We ran r2SCAN+rVV10 on Tb3Sb2Te (No. 15) (remark: 4f moments left out) and found that its net magnetic moment μ is 0.00 μB per atom.
When SnAsTe3 (No. 160) is calculated with PBEsol, the electron-phonon resistivity at 300 K is 41.4 micro-ohm cm.
When BiCu3Mg2O6 (No. 167) is calculated with r2SCAN, the rigidity modulus is 44 GPa and the Young's modulus is 117 GPa.
When W3Al2Si4 (C2) is calculated with the bands' velocities (r2SCAN, with PBEsol's spin-orbit correction), the plasma energy ħω_p calculated with r2SCAN, including any SOC shift is 2.73 eV.